a-InGaZnO (In:Ga:Zn = 1:1:2), In atom (bonded to 6 O; 2.53 Å from the defect) at an O vacancy (charge +2; the missing O was bonded to 2 In and 2 Zn; nearest metals In at 2.0 Å, Zn at 2.4 Å, In at 2.5 Å, Zn at 3.2 Å and Zn at 3.3 Å)
functional: LAK on r²SCAN geometries
remark: such values missed their lab check, which had only other elements; a learned potential made the glass; includes a lasting rearrangement of the glass
¹¹⁵In quadrupolar coupling constant C_Q: 235 MHz